Benchmark for IrP2 (P21/c)

Density: calculated: PBEsol 9.333 g/cm³; r2SCAN+rVV10 9.27 g/cm³; r²SCAN 9.22 g/cm³; r2SCAN+U+rVV10 9.27 g/cm³; HSE06 9.368 g/cm³ | expt.: 9.325 g/cm³ (x-ray)
Band gap: calculated: r2SCAN+SOC 0.70 eV; evGW0@r2SCAN 1.36 eV; HISS 1.41 eV; HSE06 1.20 eV; r2SCAN+U+rVV10 0.77 eV; G₀W₀@r2SCAN 1.21 eV; LDA 0.72 eV; evGW0 1.24 eV; r2SCAN+rVV10 0.77 eV; r²SCAN 0.74 eV; GW (G₀W₀@r2SCAN) 1.18 eV; PBEsol 0.73 eV; AM05 0.70 eV; PBE 0.74 eV | expt.: 1.1 eV (optical gap, 298 K)